Computed values

| crystal | symmetry | case | method | remark | specific surface energy [J/m²] | measured |
|---|---|---|---|---|---|---|
| copper | - | (111) face, thickness t = 16.5 Å | MEAM (force field) | - | 1.17 | Cu (Fm-3m): mean surface energy = 1.67 J/m² (near melting point) |
| W | Im-3m | (110) surface, 9.0 Å film | PW91 | doubtful: it includes the strain energy of another functional's geometry | 3.16 | W (Im-3m): mean surface energy = 2.8 J/m² (solid-vapor surface) |
| thortveitite-type cadmium diarsenate | C2/m | (110) face, thickness t = 5.5 Å | PBE+D3 | doubtful: it includes the strain energy of another functional's geometry | 0.64 | - |
| InAl3N4 | P3m1 | (11-20) surface, 6.4 Å film | PET-OMat-S (machine-learned potential) | - | 1.64 | - |
| D019 WIr₃ | - | (0001) face, thickness t = 6.6 Å | DFT (PBEsol) | - | 2.92 | - |
| Ba2MnO3 | C2/c | (001) surface, 19.0 Å film | DFT (PBE) | not the ground state | 0.59 | - |
| rock-salt BaS | Fm-3m | (110) surface, 6.7 Å film | PET-OMat-S (machine-learned potential) | - | 0.70 | - |
| ordered HgS₀.₅Se₀.₅ | Pmc2₁ | (110) face, thickness t = 7.4 Å | DFT (PBEsol) | - | 0.17 | - |
| Co1 Fe1 Mn1 Pt1 | P4mm | (110) face, thickness t = 4.1 Å | MACE-MPA-0 (machine-learned potential) | - | 1.89 | - |
| Ta2V3Si | P63/mmc | (10-10) surface, 8.6 Å film | PET-MAD-S 1.6 (machine-learned potential) | - | 2.96 | - |
| ordered In₀.₆Ga₀.₄P | I4̄m2 | (100) face, thickness t = 8.2 Å | DFT (r2SCAN) | doubtful: it includes the strain energy of another functional's geometry | 0.75 | - |
| As2 Cu1 Sn1 | I4̄2d | (110) face, thickness t = 4.1 Å | DFT (PBE) | - | 0.53 | - |
| Co1 Ni1 Si4 | R3̄m | (112̄0) face, thickness t = 7.5 Å | DFT (PBEsol) | - | 1.77 | - |
| As2 O1 Sr4 | I4/mmm | (100) face, thickness t = 7.3 Å | DFT (PBE) | - | 0.77 | - |
| anti-rutile dititanium nitride | - | (001) face, thickness t = 6.0 Å | MACE-MPA-0 (machine-learned potential) | - | 2.55 | - |
| Ge1 Mg1 O2 | Pnma | (001) face, thickness t = 5.0 Å | DFT (r2SCAN) | - | 0.49 | - |
| L10 NiFe | P4/mmm | (110) face, thickness t = 3.6 Å | EAM (force field) | - | 1.91 | - |
| 2H-metallic silver | - | (0001) face, thickness t = 12.1 Å | DFT (PBE) | - | 0.76 | Ag (Fm-3m): mean surface energy = 1.14 J/m² (crystal-vapor) |
| B2 Fe1 Ni1 | Amm2 | (010) face, thickness t = 5.6 Å | CHGNet 0.3.0 (machine-learned potential) | - | 1.57 | - |
| barium silicide | I4₁/amd | (110) face, thickness t = 5.0 Å | r2SCAN+rVV10 | doubtful: it includes the strain energy of another functional's geometry | 0.65 | - |
| C1 Hf1 N1 Ta1 | R3m | (112̄0) face, thickness t = 6.3 Å | SevenNet-0 (machine-learned potential) | - | 2.16 | - |
| Fe2 Mn1 | I4/mmm | (001) face, thickness t = 15.9 Å | DFT (PBEsol) | doubtful | 3.19 | - |
| L12 La₃In | - | (111) face, thickness t = 11.7 Å | DFT (PBEsol) | doubtful: it includes the strain energy of another functional's geometry | 0.96 | - |
| Al2 Nb1 Ru1 Ti1 | I4mm | (110) face, thickness t = 4.3 Å | DFT (PBEsol) | - | 1.87 | - |
| ordered Zr₀.₅Ti₀.₅O₂ | Pmn2₁ | (100) face, thickness t = 3.9 Å | rigid-ion Morse (force field) | - | 0.83 | - |
| AuCu3-type YSn₃ | - | (111) face, thickness t = 5.4 Å | DFT (PBEsol) | - | 0.64 | - |
| CdHgTe2 | P3m1 | (11-20) surface, 6.9 Å film | DFT (PBEsol) | - | 0.20 | - |
| Nb5 Te4 | I4/m | (001) face, thickness t = 3.6 Å | DFT (PBEsol) | - | 1.33 | - |
| Ag1 Cu1 Pt1 Zn1 | Pmm2 | (110) face, thickness t = 6.7 Å | PET-MAD-S 1.6 (machine-learned potential) | - | 1.16 | - |
| B20 manganese silicide | P2₁3 | (001) face, thickness t = 6.8 Å | PW91 | doubtful: it includes the strain energy of another functional's geometry | 2.00 | - |
| FeNi6 | C2/m | (100) surface, 4.1 Å film | PET-OMat-S (machine-learned potential) | - | 2.32 | - |
| Cl2 F2 Mn1 Zn1 | Cmmm | (100) face, thickness t = 6.8 Å | PET-OMat-S (machine-learned potential) | - | 0.19 | - |